Calculated properties

Crystal, Space group, System, Method, Remark, Formation enthalpy [eV]
Sr6IrRh, Amm2, "neutral Sr vacancy defect (site 4 of 4), 24-atom cell, μi = μi(pure element)", HSE, doubtful: it includes the strain energy of another functional's geometry, 1.23
Pd4CuSn, C2/m, "neutral Cu vacancy, 36-atom cell, from the pure elements", HSE, doubtful: it includes the strain energy of another functional's geometry, 1.22
Ca2MgGa3Al4, P-4m2, "neutral Ca vacancy defect, 30-atom cell, μi = μi(pure element)", r²SCAN, -, 2.51
Zr2TaRh, P4/mmm, "neutral Zr-on-Ta antisite, 32-atom cell, from the pure elements", optPBE-vdW, doubtful: it includes the strain energy of another functional's geometry, 0.04
Na2HgBr4, Cmmm, "neutral antisite Hg on the Na sublattice, 28-atom cell, μi = μi(pure element)", r2SCAN+D3(BJ)-ATM, -, 3.78
layered LiRhO2, R-3m, "neutral Rh vacancy defect, 28-atom cell, μi = μi(pure element)", SevenNet-l3i5 (machine-learned potential), -, 0.49
SnGe7, C2/m, "neutral antisite Ge on the Sn sublattice, 32-site supercell, μ_Ge at the Ge-rich limit", r²SCAN, -, 0.09
Ag7Cu, Cmmm, "neutral Cu vacancy, 32-atom cell, Ag-rich", r2SCAN+D3(BJ)-ATM, -, 0.88
Ge10Si5C, Pm, "neutral antisite Si on the C sublattice, 64-atom cell, μi = μi(pure element)", r²SCAN, -, -2.83
Cd3Hg3Se2Te4, P1, "neutral H at an interstitial site, 24-atom cell, μi = μi(pure element)", GGA-PBEsol, -, 0.92
TaFe2Ni9, P4/mmm, "neutral Ta-on-Fe antisite, 48-atom cell, from the pure elements", GGA-PBEsol, -, -1.01
Sc4Ir2In, R-3m, "neutral In vacancy defect, 49-atom cell, μi = μi(pure element)", DFT-LDA, doubtful: it includes the strain energy of another functional's geometry, 1.77
Ga3AlSb4, C2221, "neutral antisite Ga on the Sb sublattice (next to 2 Al and 2 Ga), 32-atom cell, μi = μi(pure element)", GGA-PBEsol, -, 1.47
HfRuNiSi2, I-4m2, "neutral antisite Ni on the Hf sublattice, 25-atom cell, μi = μi(pure element)", BLYP, doubtful: it includes the strain energy of another functional's geometry, 2.02
CdZn6O7, C2, "neutral H at an interstitial site, 28-atom cell, μi = μi(pure element)", vdW-DF-cx, doubtful: it includes the strain energy of another functional's geometry, 0.77
FeCoNi4S8, I-4m2, "neutral S-on-Ni antisite, 28-atom cell, from the pure elements", GGA-PBEsol, -, 2.66